We ran DFT-PBEsol on Zr2NiAl8 [P4/mmm] (remark: without LO-TO splitting) and found that its highest-frequency Γ mode without LO–TO splitting is 377 1/cm.

When AlAs2B5P4 [P3m1] is calculated with PET-MAD-S 1.6 (machine-learned potential), the average volume per atom is 13.6 Å³ per atom.

We ran DFT-r2SCAN on CsH2O3PS [Cm] and found that its average volume per atom is 16.8 Å³ per atom.

When CdI2-type silicon(IV) sulfide ((0001) plane strained biaxially by -1.5%) is calculated with r2SCAN+D3(BJ), the calculated smallest direct gap is 2.396 eV.

We ran DFT-r2SCAN on FeMo3V4 [Fmmm] and found that its lowest q = 0 optical phonon frequency ν_opt (minus sign if imaginary) is 106.6 1/cm.

We ran DFT-PBEsol on InGa2N3 [Imm2] (-1% biaxial strain in the (100) plane) and found that its calculated bandgap energy is 0.81 eV.

We ran PET-OMAD-S (machine-learned potential) on AlB8Hf2Ta [P6/mmm] and found that its lowest q = 0 optical phonon frequency ν_opt (minus sign if imaginary) is 73.45 1/cm.

When Au8TaW [Cmmm] is calculated with EAM (force field), the lowest q = 0 optical phonon frequency ν_opt (minus sign if imaginary) is 38.94 1/cm.

When Ag6IrSc [Fm-3m] is calculated with DFT-r2SCAN, the average volume per atom is 17.1 Å³ per atom.

We ran DFT-HSE06 on CuGdO2 [P63/mmc] ((0001) plane strained biaxially by -1%) and found that its calculated bandgap energy is 3.85 eV.

When Se4Sn2Te2V [C2/m] is calculated with DFT-HSE06 (remark: not the ground state), the magnetization M is 0.22 μ_B/atom.

When Gd2Cu2GeSn [P-6m2] is calculated with DFT-r2SCAN, the bulk modulus B_0 is 84 GPa.

When VS2 [Pa-3] is calculated with DFT-HSE06, the calculated bandgap energy is 2.62 eV.

When Al2B3N5 [Imm2] ((001) plane strained biaxially by +2%) is calculated with PET-OMAD-S+D3(BJ) (machine-learned potential), the average lattice thermal conductivity at 300 K is 85.64 W/(m K) and the mean phonon thermal conductivity κ_ph at 300 K, excluding phonon-isotope scattering is 88.54 W/(m K).

We ran DFT-PBEsol on GaRb2Se6Tl [Cm] (remark: doubtful: differences from other cells or methods may come from unequal k-meshes, smearings or other settings; without LO-TO splitting) and found that its highest-frequency Γ mode without LO–TO splitting is 183 1/cm.

When Au7Ge [Fm-3m] is calculated with DFT-HSE06, the electronic density of states near the Fermi level (within about 0.2 eV) is 0.258 states/eV per atom.